Simulation summary

ordered Cs0.75K0.25ScTe2 (Imm2) / BLYP / hole effective mass mh* harmonically averaged over directions 0.374 m_e
CaLa2RhS6 (R-3) / HSE06 (remark: doubtful: it includes the strain energy of another functional's geometry) / formation energy from the elements -1.65 eV/atom
Zr4NS(110) surface (I4_1md), 8.4 Å thick film / r2SCAN / specific surface energy 1.88 J/m^2
Ti2NbAl3 (Cmmm) / PET-OMat-S (machine-learned potential) / volume per atom 16.4 A^3/atom
TaCo5Al4 (P4/mmm) / PBEsol (remark: without LO-TO splitting) / highest-frequency Γ mode without LO–TO splitting 408 1/cm
ZrBr2Cl (Amm2) / HSE06+D3(BJ) / computed widest DOS gap near the Fermi level EF 1.522 eV / computed E_gap (HOMO-LUMO) 0.986 eV
Nb2CSe2 (P-3m1), sheet, 1 layer / HSEsol / DOS near EF (about ±0.2 eV) 0.167 states/eV per atom
Hf3Ta2S2Se8 (Cm) / r²SCAN+rVV10 / DOS near EF (about ±0.4 eV) 0.282 states/eV per atom